Formula  Symmetry  Case  Method  Remark  Result
6H-SiC  P63mc  interstitial C  HSE06  -  luminescence band width at 300 K for capture of an electron by the defect with charge +2 0.57 eV
zinc-blende SZn  -  S<sub>i</sub> defect  r2SCAN with HSE06 band edges  -  luminescence band width at 300 K for capture of an electron by the defect with charge +1 0.35 eV
gamma-NOTa  -  C<sub>N</sub> defect, site 4i at 0.26 0 0.15  r2SCAN with HSE06 band edges  further charges may be stable  luminescence band width at 300 K for capture of an electron by the defect with charge 0 0.51 eV
Sr<sub>2</sub>MgMoO<sub>6</sub> (strontium magnesium molybdenum oxide)  No. 87  Mo<sub>Mg</sub> defect  r2SCAN with HSE06 band edges  further charges may be stable  free-to-bound emission linewidth at 300 K (hole capture in charge state +3) 0.77 eV
Y6WO12  R-3  O vacancy, site 18f at 0.03 0.22 0.4  r2SCAN with HSE06 band edges  further charges may be stable  free-to-bound emission linewidth at 300 K (hole capture in charge state +1) 0.66 eV
Ca<sub>4</sub>Nb<sub>2</sub>O<sub>9</sub> (calcium niobium oxide)  No. 14  O<sub>i</sub> defect  r2SCAN with HSE06 band edges  further charges may be stable  free-to-bound emission linewidth at 300 K (hole capture in charge state -2) 0.67 eV
B<sub>4</sub>Ba<sub>2</sub>O<sub>11</sub>Sc<sub>2</sub>  No. 15  Zr<sub>Sc</sub> defect, site 4c at 0.25 0.25 0  r2SCAN with HSE06 band edges  further charges may be stable  free-to-bound emission linewidth at 300 K (hole capture in charge state 0) 0.73 eV
BaSiO3  R-3m  Si vacancy, site 6c at 0 0 0.38  r2SCAN with HSE06 band edges  -  luminescence band width at 300 K for capture of an electron by the defect with charge -3 0.63 eV